DFT results

Formula & Functional & Remark & Heat of reaction ΔH at 298 K [kJ mol⁻¹] \\
\hline
reaction of NbF$_{4}$I with HI to form NbF$_{3}$I$_{2}$ and HF in the gas phase & PBE0-D3(BJ)//ωB97X-D3(BJ) & the same calculation in ωB97M-V missed its lab check on transition metals' reaction enthalpies & 30.3 \\